Formula	Symmetry	Theory	Result
C₁₀H₁₂Co₂N₂O₁₀	No. 14	r2SCAN+rVV10	nearest-neighbour H–O distance 0.98 Å; nearest-neighbour H–C distance 1.08 Å; nearest-neighbour C–O distance 1.25 Å; nearest-neighbour N–C distance 1.34 Å; nearest-neighbour Co–O distance 2.05 Å
HgCa₃I₈	No. 166	r2SCAN+rVV10	average Bader charge of Ca 1.52 e; average Bader charge of Hg 0.55 e; average Bader charge of I -0.64 e